First-principles data

PBE predicts that Pr2FeB2 (Pnma) has a heat of formation of -0.03 eV/atom.